Computed values

| Crystal | System | Functional | Remark | Result |
|---|---|---|---|---|
| Cu2O(100) with 5.6 bridging OH per nm² (a model of copper's native oxide), carrying the product of O-H* + RuO4 → O-RuO3(OH)* | reaction RuO3(OH)* + H2 → RuHO3* + H2O, cell footprint 1.43 nm² | rev-vdW-DF2//r2SCAN+rVV10 | not checked against measurements; its electronic state is in doubt; the precursor's own reaction is doubtful | reaction energy from the separated reactants to the adsorbed products -0.46 eV; by-product desorption energy 0.49 eV |
| non-crystalline SiO₂ with 4.1 surface OH groups per square nanometer | reaction CF3COOH → O2CCF3* + H* (opening one of the surface's Si-O bonds), cell footprint 1.45 nm² | ωB97M-V//r2SCAN+rVV10 | not checked against measurements; one patch of a glass that a learned potential made; the slab has a lower form | adsorbed-product state energy with respect to the isolated reactants (with annealing of the surface) -0.61 eV |